Task: estimate the HSE03 result for SrTaSbO6 (F-43m) (at the lattice parameters of CaTaSbO6).
Answer: calculated direct band gap 4.638 eV

Task: estimate the hybrid DFT (HSE06) result for SnPtS4 (P2/m).
Answer: calculated direct band gap 1.724 eV

Task: estimate the HSE06+D3(BJ) result for Al2NP (P3m1) ((0001) biaxial strain, ε = +0.75%).
Answer: calculated direct band gap 0.287 eV

Task: estimate the DFT (r2SCAN) result for SnGe3Si2N8 (Pm) ((001) biaxial strain, ε = +2.4%).
Answer: calculated direct band gap 2.650 eV